Simulation summary

formula; space group; functional; remark; result
wurtzite-derived Zn2PN3; -; DFT-PBEsol; without LO-TO splitting; maximum zone-center phonon frequency (no LO-TO splitting) 972 1/cm
Rb2Ga2SeTe3; C2; DFT-PBEsol; without LO-TO splitting; maximum zone-center phonon frequency (no LO-TO splitting) 234 1/cm
Sc2In2C; R-3m; DFT-r2SCAN; -; ρλ along the c-axis 112.7 10⁻¹⁶ Ω m²
Sc2MoN4; Fddd; DFT-r2SCAN; -; mean atomic volume 12.8 Å^3/atom